Simulation summary

antimony-doped SiGe (F-43m) with a dopant concentration of 2.2×10²⁰ atoms/cm³ (0.926% of the silicon replaced), ordered alloy, periodic array of neutral dopants, at the undoped r2SCAN lattice, no spin-orbit coupling by LAK on r2SCAN geometries (remark: not checked against measurements) -> number of conduction-band electrons per donor 1
Ge-doped InGaZnO4 (R3m, 6.25% of Zn sites, 7.7×10²⁰ cm⁻³), crystal with Ga and Zn in separate layers, periodic array of neutral dopants, at the undoped r2SCAN lattice, no spin-orbit coupling by DFT (r2SCAN) (remark: not checked against measurements) -> number of conduction-band electrons per donor 2
GaN (P63mc) with Se on 2.08% of the N sites (9.2×10²⁰ cm⁻³), periodic array of neutral dopants, at the undoped r2SCAN lattice, no spin-orbit coupling by LAK on r2SCAN geometries (remark: not checked against measurements) -> number of conduction-band electrons per donor 1
3C-SiC (F-43m) with As on 1.56% of the C sites (7.6×10²⁰ cm⁻³), periodic array of neutral dopants, at the undoped r2SCAN lattice, no spin-orbit coupling by DFT (r2SCAN) (remark: not checked against measurements) -> number of conduction-band electrons per donor 1
GaN (P63mc) with Ge on 1.39% of the Ga sites (6.1×10²⁰ cm⁻³), periodic array of neutral dopants, at the undoped r2SCAN lattice, no spin-orbit coupling by LAK on r2SCAN geometries (remark: not checked against measurements) -> number of conduction-band electrons per donor 1
Ti-doped InGaZnO4 (R3m, 11.1% of Ga sites substituted, 1.4×10²¹ cm⁻³), crystal with Ga and Zn in separate layers, periodic array of neutral dopants, at the undoped r2SCAN lattice, no spin-orbit coupling by HSE06 on r2SCAN geometries (remark: not checked against measurements; one dopant per cell can't show mixed charge states) -> number of conduction-band electrons per donor 1
Ta-doped InGaZnO4 (R3m, 25% of Ga sites substituted, 3.1×10²¹ cm⁻³), crystal with Ga and Zn in separate layers, periodic array of neutral dopants, at the undoped r2SCAN lattice, no spin-orbit coupling by LAK on r2SCAN geometries (remark: not checked against measurements; one dopant per cell can't show mixed charge states; dopant states pin the Fermi level, so the carrier count is an estimate) -> number of conduction-band electrons per donor 1.3
heavily bismuth-doped 3C-SiC (F-43m) with 1.56% carbon-site substitution (7.6×10²⁰ cm⁻³), periodic array of neutral dopants, at the undoped r2SCAN lattice, no spin-orbit coupling by LAK on r2SCAN geometries (remark: not checked against measurements) -> number of conduction-band electrons per donor 1